With HSE06 hybrid DFT, we obtain for RbCdPdBr6 (space group C2) a calculated least direct gap of 1.67 eV.
Calculations on CaSc2VO6 (space group P1) with r2SCAN+U yield a calculated least direct gap of 1.46 eV.
With r2SCAN+rVV10, we obtain for LiCdInSe3 (space group Cm) a calculated least direct gap of 1.54 eV.
Calculations on C7H8CuN4S2 (space group P-1) with HSE06 hybrid DFT yield a calculated least direct gap of 2.29 eV.
With HSE06 hybrid DFT, we obtain for CuSc2(P2O7)2 (space group P2_1/c) a calculated least direct gap of 4.27 eV.
Calculations on Sr5Bi3H (space group I4/mcm) with HSE06 hybrid DFT yield a calculated least direct gap of 1.30 eV, a calculated band gap with spin-orbit coupling of 0.40 eV and a calculated least direct gap with spin-orbit coupling of 0.87 eV.
Calculations on Sr2CaO3 (space group P-3m1) with HSE06 hybrid DFT yield a calculated least direct gap of 5.07 eV and a calculated band gap with spin-orbit coupling of 4.86 eV.
With HSE06 hybrid DFT, we obtain for C13H10Br2FNO (space group P-1) a calculated least direct gap of 3.28 eV and a calculated band gap with spin-orbit coupling of 3.18 eV.
With r2SCAN+rVV10, we obtain for C6N2Se2S2Cl2 (space group P21/c) a calculated least direct gap of 0.80 eV.
With HSE06 hybrid DFT, we obtain for RaSr5O6 (space group C2/m) a calculated least direct gap of 4.32 eV, a calculated band gap with spin-orbit coupling of 4.19 eV and a calculated least direct gap with spin-orbit coupling of 4.22 eV.
Calculations on NaMnVO4 (space group Cmcm) with HSE06 hybrid DFT yield a calculated least direct gap of 3.82 eV.
Calculations on C22H14O (space group P-1) with r2SCAN+rVV10 yield a calculated least direct gap of 2.66 eV.
Calculations on Rb2EuMgSb2 (space group P-4m2) with HSE06 hybrid DFT yield a calculated least direct gap of 1.54 eV.
With HSE06 hybrid DFT, we obtain for LaOsO5 (space group C2/c) a calculated least direct gap of 1.86 eV.
With HSE06 hybrid DFT, we obtain for ScRhZn4 (space group F-43m) a calculated least direct gap of 0.87 eV and a calculated band gap with spin-orbit coupling of 0.54 eV.
Calculations on Li2MgVO4 (space group P2/m) with HSE06 hybrid DFT yield a calculated least direct gap of 3.15 eV.